First-principles data

## Yb deposited on CdTe(001)
r²SCAN with HSE06 band edges results
remark: this method failed a lab check: a barrier's change between two contacts on one III–V crystal; this method failed a lab check: a barrier's change between two nitrides or other such compounds on Si or Ge
Φ_Bn: -0.42 eV
Φ_Bp: 1.66 eV

## Si–amorphous Hf₂Nd₂O₇ interface
r²SCAN with hybrid band edges results
remark: a learned potential made the glass; this method failed its lab check; 4f levels left out
conduction band discontinuity (barrier for electrons): 1.567 eV
valence band discontinuity (barrier for holes): 2.965 eV

## cubic BaSnO₃(110) covered by cubic FeNi₃(110)
r²SCAN+rVV10 with HSE06 band edges results
remark: this method failed a lab check: a barrier's change between two metals on one substrate
Φ_Bn: -0.49 eV
Φ_Bp: 3.07 eV

## orthorhombic Bi₂TeO₆(010) covered by cubic ZrN(100)
r²SCAN+rVV10 with HSE06 band edges results
remark: this method failed a lab check: a barrier's change between two metals on one substrate
Φ_Bn: 1.11 eV
Φ_Bp: 1.86 eV